Simulation summary

Compound	Functional	Energy relative to the starting structure [eV]
Si: silicon with 1 In and 2 Si added, in charge state +2, structure 2dfcf1	PBEsol	2.46